{"compound": "Cd₄SnGe₃As₈", "space_group": "No. 5", "method": "DFT (r2SCAN)", "enthalpy of mixing ΔH_mix from the I4̄2d end members CdSnAs₂ and CdGeAs₂ [meV/atom]": 5.244}
{"compound": "Sn₃SiC₂", "space_group": "No. 1", "method": "DFT (r2SCAN)", "density of states within about 0.4 eV of the Fermi energy [states/eV per atom]": 0.136}
{"compound": "CoNi2Si6", "space_group": "C2/m", "system": "(100) surface, 5.7 Å film", "method": "DFT (r2SCAN)", "work function [eV]": 5.09}
{"compound": "Co₂AgAl", "space_group": "No. 187", "method": "EAM (force field)", "remark": "without LO-TO splitting", "top zone-centre optical mode [cm-1]": 299}
{"compound": "RbMgBi", "space_group": "P4/nmm", "system": "Te substituting for Bi, 1 in 8", "method": "AM05", "substitution energy E_sub [eV]": -0.36}
{"compound": "Rh₈Sn(110)", "space_group": "No. 139", "system": "d_slab = 11.5 Å", "method": "hybrid DFT (HSE06)", "remark": "doubtful: it includes the strain energy of another functional's geometry", "E_surf [J m-2]": 2.39}
{"compound": "Sr3Zn8Ga3", "space_group": "P-1", "system": "neutral Zn vacancy (9-fold site), 28-atom cell", "method": "DFT (PBEsol)", "density of states within about 0.4 eV of the Fermi energy [states/eV per atom]": 0.416}
{"compound": "Hg₃ZnSe₂Te₂(112̄0)", "space_group": "No. 160", "system": "d_slab = 11.0 Å", "method": "hybrid DFT (HSE06)", "theoretical smallest direct gap [eV]": 1.202}
{"compound": "HfZrN₂(100)", "space_group": "No. 59", "system": "d_slab = 14.1 Å", "method": "rMS-RPBEl", "work function [eV]": 3.68}
{"compound": "V₂Pt₃Zn", "space_group": "No. 123", "method": "DFT (PBEsol)", "formation energy [eV per atom]": -0.59}
{"compound": "Sr2CuNi3Sb4", "space_group": "C222", "system": "Pt substituting for Ni (5-fold site), 1 in 9", "method": "optB86b-vdW", "remark": "doubtful: it includes the strain energy of another functional's geometry", "substitution energy E_sub [eV]": -0.47}
{"compound": "Si2GeSn", "space_group": "I212121", "system": "P substituting for Si (next to 2 Ge and 2 Si), 1 in 16", "method": "PET-OMat-S (machine-learned potential)", "substitution energy E_sub [eV]": 0.25}
{"compound": "WRhPt", "space_group": "I4mm", "method": "PBEsol+DMFT", "theoretical E_gap [eV]": 0.00}
{"compound": "half-Heusler TaCoSn", "space_group": "F-43m", "method": "PET-OMat-S (machine-learned potential)", "remark": "without LO-TO splitting", "top zone-centre optical mode [cm-1]": 246}
{"compound": "CaCuPtGe₂", "space_group": "No. 119", "system": "Sr-on-Ca substitution, on 1 of 5 sublattice sites", "method": "optB88-vdW", "density of states within about 0.4 eV of the Fermi energy [states/eV per atom]": 0.443}
{"compound": "Sr4Ca3", "space_group": "I4/mmm", "system": "(110) surface, 9.7 Å film", "method": "DFT (r2SCAN)", "mean nearest-neighbour (NN) spacing [angstrom]": 3.849, "slab thickness d between the centres of the outermost atoms [angstrom]": 6.548, "minimum interatomic distance [angstrom]": 3.735}
{"compound": "TiCoGa₂", "system": "thin film exposing the (001) face, thickness: approx. 9 Å, indexing: ordered cell, substitution: Al for outermost Ga", "method": "DFT (LDA)", "density of states within about 0.2 eV of the Fermi energy [states/eV per atom]": 0.475}
{"compound": "Hf2ZrS4Se2", "system": "sheet", "method": "DFT (r2SCAN)", "valence band maximum below the vacuum level [eV]": 6.45}
{"compound": "Na₄MgSi₂Se₆", "space_group": "No. 5", "method": "DD-r²SCANH", "theoretical width of the largest electronic gap close to EF [eV]": 4.535, "theoretical E_gap (HOMO-LUMO) [eV]": 4.535, "experiment": "band gap 2.85 eV (monoclinic)"}
{"compound": "B2 VRu", "system": "Ir-on-vanadium substitution, on 1 of 16 sublattice sites", "method": "hybrid DFT (HSE06)", "substitution energy E_sub [eV]": -1.49}
{"compound": "TiMo₆(100)", "space_group": "No. 69", "system": "d_slab = 7.8 Å", "method": "MACE-MPA-0 (machine-learned potential)", "E_surf [J m-2]": 3.07}
{"compound": "TlF (thallium fluoride)", "system": "thin film exposing the (010) face, around 9 angstroms thick, outermost thallium swapped out for potassium", "method": "hybrid DFT (HSE06)", "electron affinity (EA) [eV]": 0.86}
{"compound": "Sc₄CS₃(100)", "space_group": "No. 139", "system": "d_slab = 12.6 Å", "method": "r²SCAN+D3(BJ)", "density of states within about 0.2 eV of the Fermi energy [states/eV per atom]": 0.427}
{"compound": "Ag₂MnCr₂S₆", "space_group": "No. 12", "method": "r²SCAN+rVV10", "largest local magnetic moment (spin contribution) [μ_B]": 3.218}
{"compound": "HfPd5In4", "space_group": "P4/mmm", "system": "neutral In vacancy (next to 6 In and 8 Pd), 40-atom cell, from the pure elements", "method": "MS1", "remark": "doubtful: it includes the strain energy of another functional's geometry", "formation enthalpy [eV]": 1.76}
{"compound": "HgSe (mercury selenide)", "space_group": "No. 59", "system": "(100) face, d_slab = 8.7 Å", "method": "DFT (r2SCAN)", "valence band maximum below the vacuum level [eV]": 5.67, "experiment": "HgSe (F-43m): ionisation energy 5.8 eV (photoelectric threshold)"}
{"compound": "SnGeBi2Se5", "space_group": "Cm", "method": "HISS+SOC", "theoretical smallest direct gap [eV]": 0.317}
{"compound": "La2BiTe", "space_group": "R-3m", "system": "P substituting for Te, 1 in 7", "method": "DFT (PBEsol)", "substitution energy E_sub [eV]": 0.17}
{"compound": "SrLa₂HfO₆", "space_group": "No. 146", "system": "neutral vacancy on the La sublattice (site 1 of 2), supercell size: 40 atoms", "method": "DFT (PBEsol)", "theoretical width of the largest electronic gap close to EF [eV]": 3.709, "theoretical E_gap (HOMO-LUMO) [eV]": 0.411}
{"compound": "LiBaP", "space_group": "No. 187", "system": "La-on-Ba substitution, on 1 of 8 sublattice sites", "method": "r²SCAN+rVV10", "remark": "doubtful: the moment doesn't fit the electron count, so bands are partly filled on this k-mesh", "total spin magnetic moment of the cell [μ_B]": 0.800, "largest local magnetic moment (spin contribution) [μ_B]": 0.146}
{"compound": "Fe₄Pd₄Ni₅(100)", "space_group": "No. 87", "system": "d_slab = 4.7 Å", "method": "AM05", "magnetization M [μ_B/atom]": 1.33}
{"compound": "CaRh₄P₃", "space_group": "No. 123", "system": "Fe-on-Rh substitution, on 1 of 16 sublattice sites", "method": "DFT (PBEsol)", "density of states within about 0.4 eV of the Fermi energy [states/eV per atom]": 0.354}